{"compound": "Y3ScAs3S", "space_group": "Amm2", "method": "DFT-PBEsol", "energy of formation [eV/atom]": -1.7}
{"compound": "Al3InSe4", "space_group": "Pm-3m", "method": "RPA@r²SCAN", "energy of mixing from InSe and AlSe in the Fm-3m structure [meV/atom]": 43.36}
{"compound": "GeSiC2", "space_group": "P-4m2", "method": "RS-DDH", "theoretical band gap [eV]": 2.3}
{"compound": "BeZn2Te3", "space_group": "P3m1", "method": "DFT (r2SCAN)", "lattice constant a [Å]": 4.219, "lattice constant c [Å]": 10.35, "density [g/cm³]": 5.436, "mean distance to the nearest neighbour [Å]": 2.546}
{"compound": "Mg3Zn2O5", "space_group": "Immm", "system": "pressurized to 4 GPa", "method": "DFT-PBEsol", "volume [Å³/atom]": 9}
{"compound": "L12-ordered Pt3Cu", "method": "DFT-PBEsol", "volume [Å³/atom]": 14}
{"compound": "InGa2Al3As6", "space_group": "P3m1", "system": "+3% biaxial strain parallel to (0001)", "method": "DFT (r2SCAN)", "volume [Å³/atom]": 25}
{"compound": "TaV2Ru3Co3Pt3", "space_group": "P-1", "method": "DFT-PBEsol", "density of states within about 0.4 eV of the Fermi level [states/eV per atom]": 0.814, "shear modulus (Hill average) [GPa]": 170.9, "Young's modulus (Hill average) [GPa]": 429.0, "highest zone-centre vibration of the computed cell [cm⁻¹]": 271.1, "energy of mixing from VRuCoPt and TaRuCoPt in the Pmmm structure [meV/atom]": 12.09, "Poisson's ratio (Hill average)": 0.255}
{"compound": "HfTi2Si6", "space_group": "C222", "method": "PET-OMat-S (machine-learned potential)", "volume [Å³/atom]": 15}
{"compound": "Sc2GaAlN4", "space_group": "P2/m", "system": "-1% uniaxial strain along [100]", "method": "PET-OMat-S (machine-learned potential)", "volume [Å³/atom]": 10}
{"compound": "Sn3Pt2S8Se2", "space_group": "P3m1", "method": "PET-OMat-S+D3(BJ) (machine-learned potential)", "energy of formation [eV/atom]": -0.5}
{"compound": "NaAg3Li2Sb2", "space_group": "P3m1", "method": "hybrid DFT (HSE06)", "energy of formation [eV/atom]": -0.3}
{"compound": "TaWSe3Te", "space_group": "P3m1", "method": "r²SCAN+D3(BJ)-ATM", "energy of formation [eV/atom]": -0.6}
{"compound": "polar orthorhombic HfO2", "space_group": "Pca21", "system": "+1% biaxial strain parallel to (100)", "method": "PET-OMAD-S (machine-learned potential)", "mean lattice thermal conductivity at 300 K [W/(m K)]": 9.145, "mean lattice thermal conductivity at 300 K with a single isotope of each element [W/(m K)]": 9.169, "experiment": "unstrained HfO2 (monoclinic, P21/c): thermal conductivity = 1.14 W/(m K)"}
{"compound": "ZrTi2Pt3Si3", "space_group": "P3m1", "system": "+1% biaxial strain in the (0001) plane", "method": "DFT (r2SCAN)", "lowest optical phonon at the zone centre (negative if imaginary) [cm⁻¹]": 74.21, "mean electronic relative permittivity": 16.09, "long-wavelength refractive index (mean over directions)": 4.012}
{"compound": "ScAg2Si2", "space_group": "I4/mmm", "method": "DFT-PBEsol", "lowest optical phonon at the zone centre (negative if imaginary) [cm⁻¹]": 82.37}
{"compound": "MgTe", "space_group": "R-3m", "method": "PET-OMAD-S+D3(BJ) (machine-learned potential)", "mean lattice thermal conductivity at 300 K [W/(m K)]": 4.161, "lattice thermal conductivity across the c axis at 300 K [W/(m K)]": 5.241, "lattice thermal conductivity along the c axis at 300 K [W/(m K)]": 2.000, "mean lattice thermal conductivity at 300 K with a single isotope of each element [W/(m K)]": 4.259}
{"compound": "Al5P2As2Sb", "space_group": "Imm2", "system": "pressurized to 2 GPa", "method": "M06-2X", "theoretical smallest direct gap [eV]": 3.751}
{"compound": "Ga5NAs4", "space_group": "Imm2", "method": "DFT (LDA)", "remark": "doubtful: it includes the strain energy of another functional's geometry", "energy of formation [eV/atom]": -0.3}
{"compound": "Y2AuCu", "space_group": "Amm2", "method": "DFT-PBEsol", "density of states within about 0.2 eV of the Fermi level [states/eV per atom]": 0.797, "mean Fermi velocity [10⁵ m/s]": 3.259, "shear modulus (Hill average) [GPa]": 16.82, "Young's modulus (Hill average) [GPa]": 47.25, "Drude plasma energy (mean over directions) [eV]": 3.705, "resistivity times mean free path, ρλ (mean over directions) [10⁻¹⁶ Ω m²]": 15.12}
{"compound": "Li2BaS2", "space_group": "I4/mmm", "method": "BEEF-vdW", "energy of formation [eV/atom]": -1.7}
{"compound": "In4Al4NAs7", "space_group": "R3m", "method": "DFT-PBEsol", "lowest optical phonon at the zone centre (negative if imaginary) [cm⁻¹]": 25.51}
{"compound": "PrTeF", "space_group": "P4/nmm", "method": "B1WC", "largest spin moment on one atom [μB]": 1.927}
{"compound": "Hg3ZnSTe3", "space_group": "R3m", "system": "+2.4% biaxial strain parallel to (11-20)", "method": "HISS", "theoretical smallest direct gap [eV]": 0.667, "energy relative to the unstrained cell [meV/atom]": 9.087, "mean in-plane stress, positive in tension [GPa]": 1.983}